r2SCAN+rVV10 gives a 2D form of α-lead monoxide (2 layers) an electron affinity of 2.16 eV.

DFT (LDA) gives the (11-20) facet of In2GaAl2As5 (space group R3m, rhombohedral) (4.1 Å film) an electron affinity of 3.77 eV.